Computed values

* KTlS3 [Cc]: r2SCAN+rVV10 theoretical largest gap near E_F 1.065 eV, theoretical energy of the lowest unoccupied state relative to the highest occupied state 1.065 eV